DFT results

| crystal | system | functional | remark | result |
|---|---|---|---|---|
| GaS multilayer of 4 layers with stacking sequence AbbA, BccB, CbbC, BccB | stacking order: bottom → top, anions: uppercase | rev-vdW-DF2 with spin-orbit coupling | not checked against measurements | mean electrostatic potential at the atomic positions in layer 2 referenced to that in layer 1 (bottom layer counted first) -9.7 mV; mean electrostatic potential at the atomic positions in layer 3 referenced to that in layer 2 (bottom layer counted first) -0.3 mV; mean electrostatic potential at the atomic positions in layer 4 referenced to that in layer 3 (bottom layer counted first) -7.7 mV |
| stack of 6 MoS₂ monolayers in AbA BcB CaC BcB AbA BcB order | stacking order: bottom → top, anions: uppercase | LDA | not checked against measurements | mean electrostatic potential at the atomic positions in layer 2 referenced to that in layer 1 (bottom layer counted first) -68.9 mV; mean electrostatic potential at the atomic positions in layer 3 referenced to that in layer 2 (bottom layer counted first) -80.9 mV; mean electrostatic potential at the atomic positions in layer 4 referenced to that in layer 3 (bottom layer counted first) 80.5 mV; mean electrostatic potential at the atomic positions in layer 5 referenced to that in layer 4 (bottom layer counted first) 81.6 mV; mean electrostatic potential at the atomic positions in layer 6 referenced to that in layer 5 (bottom layer counted first) -95.0 mV |
| 4-layer GaSe stack with AbbA BccB AbbA BaaB stacking | stacking order: bottom → top, anions: uppercase | r2SCAN+rVV10 | not checked against measurements | mean electrostatic potential at the atomic positions in layer 2 referenced to that in layer 1 (bottom layer counted first) -11.5 mV; number of electrons transferred per unit area from layer 1 to layer 2 above it 0.62 ×10¹² cm⁻²; mean electrostatic potential at the atomic positions in layer 3 referenced to that in layer 2 (bottom layer counted first) 19.0 mV; number of electrons transferred per unit area from layer 2 to layer 3 above it -0.66 ×10¹² cm⁻²; mean electrostatic potential at the atomic positions in layer 4 referenced to that in layer 3 (bottom layer counted first) -7.9 mV; number of electrons transferred per unit area from layer 3 to layer 4 above it 0.07 ×10¹² cm⁻² |
| a 6-layer stack of BN in Ab Bc Ca Ab Ca Ab stacking | sites lettered from the bottom, anions in capitals | LDA | not checked against measurements | mean electrostatic potential at the atomic positions in layer 2 referenced to that in layer 1 (bottom layer counted first) 163.4 mV; mean electrostatic potential at the atomic positions in layer 3 referenced to that in layer 2 (bottom layer counted first) 147.8 mV; mean electrostatic potential at the atomic positions in layer 4 referenced to that in layer 3 (bottom layer counted first) 141.7 mV; mean electrostatic potential at the atomic positions in layer 5 referenced to that in layer 4 (bottom layer counted first) -136.7 mV; mean electrostatic potential at the atomic positions in layer 6 referenced to that in layer 5 (bottom layer counted first) 126.2 mV |
| WS₂, 6 layers, stacking AbA BcB AbA BcB CaC AbA | stacking order: bottom → top, anions: uppercase | rev-vdW-DF2 with spin-orbit coupling | not checked against measurements | mean electrostatic potential at the atomic positions in layer 2 referenced to that in layer 1 (bottom layer counted first) -50.7 mV; mean electrostatic potential at the atomic positions in layer 3 referenced to that in layer 2 (bottom layer counted first) 59.3 mV; mean electrostatic potential at the atomic positions in layer 4 referenced to that in layer 3 (bottom layer counted first) -60.2 mV; mean electrostatic potential at the atomic positions in layer 5 referenced to that in layer 4 (bottom layer counted first) -60.8 mV; mean electrostatic potential at the atomic positions in layer 6 referenced to that in layer 5 (bottom layer counted first) -68.5 mV |
| a 3-layer stack of α-In2Se3-type In2S3 (fourfold side up) in AcBbA BaCcB CbAaC stacking | sites lettered from the bottom, anions in capitals | rev-vdW-DF2 with spin-orbit coupling | not checked against measurements; rough, as the gap is nearly or fully closed | mean electrostatic potential at the atomic positions in layer 2 referenced to that in layer 1 (bottom layer counted first) 711.8 mV; mean electrostatic potential at the atomic positions in layer 3 referenced to that in layer 2 (bottom layer counted first) 741.8 mV |